## RuSi (Pm3̄m), [210] tensile deformation with full transverse and shear relaxation
r2SCAN meta-GGA results
remark: past the first instability in r2SCAN
transverse strain along [001] at 21.2% tensile strain: -2.3 %
transverse strain along [001] at 22.5% tensile strain: -3.0 %